Compound, Theory, Remark, "Relative energy of substitutional Cl, referenced to the most stable Cl state there [eV]", ΔE of the Cl interstitial or interstitialcy vs. the most stable Cl configuration there [eV]
Cl diffusion along the Σ5 (310)[001] symmetric tilt grain boundary in bcc Mo, r2SCAN, this method missed its lab check, 0.00, 0.16
"Cl diffusion along the symmetrical [1-10] tilt boundary (Σ = 3, (111) boundary plane) in body-centred cubic W", r2SCAN, this method missed its lab check, 0.37, 0.00